1. NbN (space group P-6m2), bound O–vacancy pair, with the vacancy on the N site,: r²SCAN (remark: not checked against measurements) log₁₀(N_vac/N_host) for a trapped O fraction of 0.5 at T = 100 °C -84.4, log₁₀(N_vac/N_host) for a trapped O fraction of 0.5 at T = 400 °C -47.1, log₁₀(N_vac/N_host) for a trapped O fraction of 0.5 at T = 800 °C -29.8
2. NbSi2 (space group P6222), bound O–vacancy pair, with the vacancy on the Si site,: PBEsol on rescaled r2SCAN geometries (remark: not checked against measurements) log₁₀(N_vac/N_host) for a trapped O fraction of 0.5 at T = 100 °C -23.8, log₁₀(N_vac/N_host) for a trapped O fraction of 0.5 at T = 400 °C -13.4, log₁₀(N_vac/N_host) for a trapped O fraction of 0.5 at T = 800 °C -8.7